DFT results

With r²SCAN, we obtain for an In atom (bonded to 6 O; 2.55 Å from the defect) at interstitial H (charge +1; as a hydroxyl; nearest metals In at 2.6 Å, In at 2.7 Å, In at 2.7 Å, Zn at 2.9 Å and Ga at 2.9 Å) in amorphous indium gallium zinc oxide with an atomic ratio of In:Ga:Zn = 5:1:6 (remark: not checked against measurements; a learned potential made the glass; includes a lasting rearrangement of the glass; without the cell's charged background, about 0.2 eV higher per unit of positive charge; with the core hole its sign may differ) an initial-state In 1s core-level shift (CLS) from the mean In binding energy in the defect-free film of 0.43 eV and an initial-state In 1s core-level binding energy shift relative to the same atom in the defect-free structure of 0.41 eV. Calculations on near-interfacial V_O defect with one S atom added, a-HfO2 on a-SiO2 (1.2 Å deep in a-HfO2, measured from interface 1) with TASK (remark: one site in one model; the passivant doesn't stay bonded at the defect; the defect moves or rebonds away from this site; includes a wider rearrangement of the stack; an unsure charge correction; the same calculation in HSE06 missed its lab check) yield a +6/+4 trap level above the valence band edge of amorphous HfO2 of 1.29 eV. Calculations on the band of the Si-O stretch of OH bonded to Si (mixed with the bend of OH bonded to Si; motion of the slab's own bonds; the higher in wavenumber of 2 such; 3 modes per cell) at the reacting site before the step O-H* + HfCl4 → O-HfCl3* + HCl on Si0.5Ge0.5(100) with every dimer's Si capped by OH and its Ge by H, the OH groups on alternate sides of the row (simulation cell of 1.2 nm²) with PBEsol (remark: not checked against measurements; one random arrangement of the alloy; rough, from few k-points) yield a total in-plane IR intensity per cell (both components added) of 280 km/mol. With r2SCAN with a full core hole, we obtain for an O atom (neighbours Ga at 1.85 Å (which has 4 O), Ga at 1.86 Å (4 O), In at 2.11 Å (5 O)) in amorphous In-Ga oxide (In:Ga = 1:2) (defect-free, quenched sample 8, 1 eV broadening, energy scale calibrated to ZnO's measured peak) (remark: not checked against measurements; a learned potential made the glass) an absolute height of the 1st of 4 peaks in the oxygen K-edge absorption spectrum of 1.36 Mb, a σ_peak (O K-edge, 2nd of 4 peaks) of 1.18 Mb, an O K-edge absorption cross section at the 3rd of 4 peaks of 0.44 Mb and a σ_peak (O K-edge, peak 4 of 4) of 0.40 Mb. Calculations on the (Sr_Hf–Ti_Hf) defect complex in monoclinic HfO2 (charge -2, atom: Sr with 7 O at 2.28 to 2.50 Å, part of the defect) with r²SCAN yield a ground-state Bader charge of Sr of 1.58 e. With HSE06 on r2SCAN+rVV10 geometries, we obtain for Er-doped polar orthorhombic Hf0.5Zr0.5O2 (Pca2₁) with Er on 6.25% of cation sites and charge-compensating vacancies on 1.56% of O sites ((111) film, εxx = εyy = 0%, single SQS cell (Hf15Zr15Er2O63), lowest unconstrained switching pathway found, 32 f.u. switched) (remark: not checked against measurements) a polarization reversal barrier of 41.4 meV per formula unit. With rev-vdW-DF2, we obtain for the band of the antisymmetric N-C stretch of CH3 bonded to N (mixed with the rock of CH3 bonded to N; the 2nd highest in wavenumber of 3 such; one mode per cell) at the reacting site after the step Ti(NMe2)4 → Ti(NMe2)3* + NMe2* on Ru(0001) (clean) (simulation cell of 1.0 nm²) (remark: not checked against measurements; the product may have lower forms) an infrared intensity per cell for polarization perpendicular to the surface of 1.3 km/mol. With transition-state theory on RPBE with PBEsol's prefactor, we obtain for a stepped V(110) surface with a single Co adatom at a close-packed step (remark: the same calculation in r2SCAN+rVV10 missed its lab check on barriers; the adatom is metastable, as it's lower once it enters or rearranges the surface; functionals disagree on its spin) an intralayer hop rate per path on the terrace, 25 °C of 1.2e+07 s⁻¹, an intralayer hop rate per path on the terrace, 100 °C of 1.4e+08 s⁻¹, an intralayer hop rate per path on the terrace, 250 °C of 2.2e+09 s⁻¹ and an intralayer hop rate per path on the terrace, 400 °C of 1e+10 s⁻¹. Calculations on a 5-atom Ru cluster on CH3-terminated Si(111), with one CH3 per top-layer Si atom (putative global minimum, unreacted with the surface) with r2SCAN+rVV10 (remark: this method missed its lab check; may include a change of the surface itself; an atom lies within the surface; the lowest form lies wholly beneath the top layer; the flat form isn't level) yield a formation energy per atom relative to the bulk metal of 0.70 eV, an average energy per atom needed to remove all atoms of the cluster from the surface to vacuum as free atoms of 5.97 eV and a reaction energy for dissociation into adsorbed fragments of 3 and 2 atoms of 2.84 eV. Calculations on a Si_La center in hexagonal La2O3 (charge 0, spin 1/2, about Cs symmetry, nucleus: La with 7 O at 2.37 to 2.84 Å, 3.92 Å from the atom with the most spin) with HSE06 (remark: hardly checked against measurements for such a metal; this charge is never the stable one; probably depends on the cell's size; the orbital term is left out, and may be large; the isotropic part lacks core polarization) yield an isotropic HFCC for lanthanum-139 of -8.90 MHz and an anisotropic HF constant b of ¹³⁹La (defined by A∥ = a + 2b) of 2.76 MHz. With harmonic transition-state theory on optB88-vdW//rev-vdW-DF2, we obtain for the reaction HCOOH* → HCO* + OH* on Rh(111) precovered with 1.9 (EtCp) per nm² (1.57 nm² cell) (remark: the same calculation in rev-vdW-DF2 missed its lab check on clean surfaces' barriers; any barrier to entering the layer is left out) a log10 of the reactive sticking probability at 300 °C, assuming no blocking by the layer of -1.3. With HSE06 (relaxed in HSE06), we obtain for one Cl atom replacing one O atom in amorphous Ga-Zn oxide (Ga:Zn atomic ratio 1:1) (O site with bonds to Ga (1.84, 1.86 Å) and Zn (1.94 Å) before defect formation, εF at the CBM, μ = ½E(Cl2) and ½E(O2)) (remark: a learned potential made the glass; not checked against measurements; one site in one model; includes a lasting rearrangement of the glass) a formation energy in charge state +1 of 2.50 eV. Calculations on an O atom (bonded to 3 Al at 1.78 to 1.85 Å; 5.7 Å from the defect's centre; 2.4 Å into the amorphous Al2O3 from the interface) at interstitial O (charge -2; 0.3 Å into the amorphous Al2O3 from the interface) in a stack of a-Al2O3 on a-InGaZn4O7 with HSE06 ΔSCF (remark: atoms' shifts narrowly missed their lab check; one small model of the interface; includes a wider rearrangement of the stack; atoms move off their sites) yield an O 1s CLS vs. the same atom with the defect absent of -0.39 eV. With r2SCAN+rVV10, we obtain for a free-standing β-Ga2O3 (001) slab (C2/m phase) with 6 cation layers (1 oxygen each replaced by 2 chlorine on each side per 37 Å² cell, 2×1 in-plane supercell, Miller indices from a 12.2×3.0×5.8 Å cell) (remark: not checked against measurements) an average bond length d of surface Cl atoms with 1 cation neighbor of 2.10 angstrom and an average Bader charge of surface Cl bonded to 1 cation of -0.54 e. With HSE06, we obtain for the (Zr_Si–Zr_Si) defect complex in alpha-quartz SiO2 (P3_221) (net spin moment: 0 μB for charge 0, 1 μB for charge -1, metastable defect configuration for charge -1) (remark: the same atoms are lower as another defect; the pair isn't bound at some charges; one vibration describes it poorly; from an extrapolated curve; such barriers missed their lab check, and real ones can be far lower) an Eb (Marcus), electron capture, q = 0 of 0.18 eV. With r²SCAN, we obtain for an O atom (bonded to 3 Ga and 1 Zn; 2.51 Å from the defect) at interstitial H (charge -1; as H on metal; nearest metals Ga at 1.6 Å, Zn at 2.2 Å, Zn at 2.8 Å, Ga at 2.9 Å and Ga at 3.0 Å) in amorphous gallium zinc oxide with an atomic Ga:Zn ratio of 5:1 (remark: such values missed their lab check; a learned potential made the glass; usually not the lowest form at this charge) a ¹⁷O QCC (C_Q) of 2.07 MHz and an asymmetry ηQ of the quadrupole coupling tensor of 0.47. With harmonic transition-state theory on RPBE//rev-vdW-DF2, we obtain for CO loss from Mo(C6H6)(CO)3* to give Mo(C6H6)(CO)2* and CO* on Mo(110) with a pre-existing adlayer of 9.1 CO per nm² (A = 1.75 nm²) (remark: the barrier may be too high, as the path starts above the reactants' lowest state; any barrier to entering the layer is left out; may be too fast, as any rise to the separated fragments isn't counted) a log10 of the reactive sticking probability at 300 °C, assuming no blocking by the layer of -15.6. Calculations on an ordered monolayer of the sulfonic acid C18H38O3S (R-SO3H → RSO3* + ½ H2, R = octadecyl) on unmodified tungsten (110) (coverage 4.72 molecules nm⁻², 1 per surface cell) with rev-vdW-DF2 yield a total number of gauche linkages in the tails of 0 per cell, a mean count of surface attachment bonds of 3 per molecule and an avg. bond length, adsorbate O to substrate W of 2.24 angstrom. With r2SCAN with a full core hole, we obtain for an O atom (neighbours Ga at 1.82 Å (which has 4 O), Ga at 1.84 Å (4 O), Zn at 2.05 Å (4 O)) in amorphous Ga-Zn oxide (Ga:Zn = 2:1) (defect-free, quenched sample 4, 1 eV broadening, energy scale calibrated to ZnO's measured peak) (remark: not checked against measurements; a learned potential made the glass) an absolute height of the 1st of 3 peaks in the oxygen K-edge absorption spectrum of 1.07 Mb, a σ_peak (O K-edge, 2nd of 3 peaks) of 0.95 Mb and an O K-edge absorption cross section at the 3rd of 3 peaks of 0.37 Mb. With PBEsol on HSE06 geometries, we obtain for Si on C's site next to vanadium (V, which isn't a vacancy) on Si's site in 4H-SiC (P63mc) (4H polytype, charge -1, spin 1, on the quasi-cubic site of C and the quasi-cubic site of Si, about C3v symmetry, nucleus: Si with 4 C at 1.84 to 1.89 Å, 3.18 Å from the atom with the most spin, mean of 6 alike) (remark: the isotropic part lacks core polarization) a ²⁹Si a_iso of -9.43 MHz and a silicon-29 dipolar hyperfine coupling constant (A∥ − A_iso)/2 of -0.59 MHz. With ωB97M-V/C-PCM//B3LYP-D4, we obtain for the aqueous cleavage of the Ge-O bond of Ge(OH)-OGeOH (a cluster model of GeO) by OH⁻ (3 further explicit waters, etchant at 1 mol/L, associative path) (remark: this method missed its lab check) a Gibbs free energy of the reactant complex relative to the separated reactants at 25 °C of 11.4 kJ mol⁻¹, a relative Gibbs energy of TS1 (Ge-O bond forming and H transfer, 25 °C, separated reactants taken as zero) of 9.4 kJ mol⁻¹, a free-energy difference at 25 °C (first intermediate, an adduct, minus separated reactants) of -60.4 kJ mol⁻¹, a TS2 free energy vs. free reactants (2 H transfers, 25 °C) of -2.1 kJ mol⁻¹, a ΔG(IM2) relative to isolated reactants (adduct, T = 25 °C) of -12.9 kJ mol⁻¹ and a Gibbs free energy change from the isolated reactants to transition state 3 (germanium–oxygen bond scission) at 25 °C of 16.0 kJ mol⁻¹. Calculations on atomic Cl adsorbed on Si-terminated PtSi(011) (axes b < a < c) precovered with 5.1 Cl per nm² (1.58 nm² cell) with rev-vdW-DF2 (remark: this method missed its lab check on clean surfaces; the surface itself rearranges; the layer rearranges into a higher form than its reference, and a lower one may exist) yield an adsorption energy ΔE_ads (exothermic negative) of -2.43 eV and an adsorption energy relative to that on the clean surface (positive = destabilized) of 1.39 eV. With HSE06 on r2SCAN geometries, we obtain for an O atom (bonded to 4 In; 3.31 Å from the defect) at an O vacancy holding two H (charge +2; as one H on metal and a hydroxyl; the missing O was bonded to 3 In; nearest metals In at 2.0 Å, In at 2.1 Å, In at 2.3 Å, Zn at 3.4 Å and In at 3.6 Å) in amorphous indium zinc oxide with an atomic In:Zn ratio of 5:1 (remark: such values missed their lab check; a learned potential made the glass) a ¹⁷O QCC (C_Q) of 3.06 MHz. With LAK on r2SCAN geometries, we obtain for an In atom (bonded to 6 O; 3.76 Å from the defect) at interstitial H (charge -1; as H on metal; nearest metals In at 1.7 Å, Ga at 2.4 Å, Ga at 2.9 Å, In at 2.9 Å and In at 3.2 Å) in amorphous indium gallium zinc oxide with an atomic ratio of In:Ga:Zn = 3:1:1 (remark: such values missed their lab check, which had only other elements; a learned potential made the glass; usually not the lowest form at this charge) a ¹¹⁵In C_Q of 161 MHz.